1. gaseous PCl2(NHtBu), name: (tert-butylamino)dichlorophosphine: binary-encounter-Bethe (BEB) theory on G0W0 levels//ωB97X-D3(BJ) (remark: this method missed its lab check) maximum total EI cross section 24.1 Å²
2. Pt(001)/P4mm-BaTiO3(001)/Pt(001) junction in short circuit, 17 cation planes thick, ending in TiO2, fcc Pt strained to fit the film, abrupt single-domain model, with Al in place of all the outermost cations at its top interface, polarized toward the top interface, at the interface that the polarization points away from: r2SCAN+rVV10 (remark: not checked against measurements) interfacial O–Pt contact density (O in the film, Pt in the electrode) 12.7 per nm², length of the shortest contact between oxygen in the film and platinum in the electrode 2.11 angstrom, mean contact distance d(O_film–Pt_electrode) 2.11 angstrom, interfacial Ti–Pt contact density (Ti in the film, Pt in the electrode) 25.4 per nm², length of the shortest contact between titanium in the film and platinum in the electrode 2.92 angstrom, mean contact distance d(Ti_film–Pt_electrode) 2.92 angstrom
3. interstitial F in amorphous Ga-Zn oxide (Ga:Zn = 1:1), mean over sites: DD-PBE0 (remark: a learned potential made the glass; not checked against measurements; a lower hop is often missed; one hop doesn't show how mobile it is) lowest Em for one F hop, q = -1 1.08 eV
4. otherwise bare GaN(10-10), reaction N2H4(g) + C2H5* → N2H3* + C2H6(g) (exchange with a surface group; the molecule's H atom bonds to the surface group's C atom, and the rest of the molecule stays on the surface) at a surface Ga atom, a neighbouring N bears H, 1.32 nm² cell: r2SCAN+rVV10 transition-state interatomic distance of the H–C bond made in the reaction 1.24 angstrom, d(N–H) at the TS (bond cleaved) 1.64 angstrom, d(Ga–C) at the TS (bond cleaved) 2.25 angstrom, minimum possible magnitude of the imaginary frequency at the saddle point 536 cm-1